Computed values

| compound | space group | method | result |
|---|---|---|---|
| Mg2InBi | P4/mmm | r2SCAN+rVV10 | real permittivity ε′ at 633 nm -11; ε″(633 nm) 22 |
| SrSb2 | Pnma | r2SCAN+rVV10 | average volume of strontium atoms by Bader partitioning 20.4 Å^3; average volume of antimony atoms by Bader partitioning 37.8 Å^3 |
| MnPd4Sb | C2/m | DFT-r2SCAN | manganese 3d occupation number per atom 5.4; occupied Mn 3d band centre relative to EF -3.29 eV; palladium 4d occupation number per atom 9.4; occupied Pd 4d band centre relative to EF -2.93 eV; antimony 5s occupation number per atom 1.5; occupied Sb 5s band centre relative to EF -10.42 eV |
| C9H6BrNO2 | P21/c | r2SCAN with spin–orbit coupling | valence-band spin splitting 0.00 meV; valence-band spin-splitting coefficient α 0.00 eV Å; conduction-band spin splitting 0.00 meV; conduction-band spin-splitting coefficient α 0.00 eV Å |
| Y3Pt5 | Cmmm | DFT-r2SCAN | bulk resistivity times mean free path along the axis where the product is largest 21.0 ×10⁻¹⁶ Ω m² |
| AgNb2Se4 | P3m1 | r2SCAN+rVV10 | mean atoms-in-molecules (AIM) charge on Ag 0.33 e; mean atoms-in-molecules (AIM) charge on Nb 1.45 e; mean atoms-in-molecules (AIM) charge on Se -0.81 e |
| La2TaNbN5 | Cmc21 | DFT-r2SCAN | absorption cross section per particle volume (C_abs/V) for a small sphere immersed in water, 400 to 700 nm 5.6 μm²/μm³; absorption cross section per particle volume (C_abs/V) for a small sphere immersed in water, 700 to 1350 nm 8.5 μm²/μm³ |
| Na3CoH6 | Pnma | DFT-r2SCAN | mean atoms-in-molecules (AIM) charge on Na 0.85 e; mean atoms-in-molecules (AIM) charge on Co 0.41 e; mean atoms-in-molecules (AIM) charge on H -0.49 e |
| cubic Rb2KCrF6 | - | r2SCAN+U | shear elastic modulus 19.1 GPa; E-modulus 49.9 GPa; Poisson's ratio 0.31; density 3.65 g/cm^3; modulus of hydrostatic compression 43.1 GPa; AU 2.4 |
| Ca3Pd3TlPb2 | Amm2 | DFT-r2SCAN | lead 6s occupation number per atom 1.7; occupied Pb 6s band centre relative to EF -8.80 eV; lead 6p occupation number per atom 3.1; occupied Pb 6p band centre relative to EF -2.43 eV |
| TiRhSn | Cm | DFT-r2SCAN | shortest Ti–Rh distance 2.57 Å; shortest Rh–Sn distance 2.63 Å |
| CsRbHgCl4 | P21/m | r2SCAN+rVV10 | magnitude of the Rb quadrupole coupling constant 12.0 MHz; highest ν_NQR(Rb) 6.38 MHz |